Calculated properties

crystal, case, theory, remark, change in hafnium 4f binding energy from its perfect-crystal value [eV]
monoclinic HfO2, "aluminum–aluminum defect pair (AlHf–AlHf), charge 0, atom: Hf with 6 O at 1.98 to 2.24 Å, 3.6 Å from the defect", HSE06 ΔSCF on r2SCAN geometries, "such values missed their lab check, which had only other elements; the frozen core may make Hf's shifts 10 to 20% too large", 0.09